Computed values

compound  system  method  remark  result
acetic acid adsorbed on bare anatase TiO2(101)  coverage 0.86 per nm², intact  r2SCAN+rVV10  -  q<sub>ads</sub> (Bader, net) 0.04 e; adsorption-induced change in vacuum level, ΔE<sub>vac</sub> -0.63 eV
the aqueous cleavage of the Si-O bond of SiF3-OSi(OH)3 (a cluster model of SiO2) by water (helped by ethylenediamine)  3 further explicit waters, etchant at 1 mol/L, associative path  r2SCAN-D4/SMD//B3LYP-D4  this method missed its lab check  G<sub>rel</sub> of the reactant complex (RC) at 25 °C, with the infinitely separated reactants set to zero -17.6 kJ mol⁻¹; G(TS1) − G(separated reactants) for Si–O formation at 25 °C -3.9 kJ mol⁻¹; free-energy difference at 25 °C (first intermediate, an adduct, minus separated reactants) -22.3 kJ mol⁻¹; Gibbs free energy of TS2 (2 H transfers) relative to the separated reactants at 25 °C -23.7 kJ mol⁻¹; Gibbs free energy of the second intermediate (adduct) relative to the separated reactants at 25 °C -71.0 kJ mol⁻¹; G(TS3) − ΣG(isolated reactants) for Si–O bond making with H transfer at 25 °C -28.5 kJ mol⁻¹